DFT results

At the RPBE level, Ta at the Σ3 (111)[1-10] symmetric tilt grain boundary in bcc W (1.44 solute atoms per nm²) (remark: the same calculation in r2SCAN missed its lab check) shows a most negative segregation energy among the sites, from the most stable site in bulk W (negative = attractive) of -0.19 eV.